Simulation summary

We ran DFT (r2SCAN) on Ba6PtAgAu2 (space group R3) and found that its electrons per atom (filled shells, Au 5d) is 9.9 and its band centre from the Fermi level (filled shells, Au 5d) is -4.74 eV.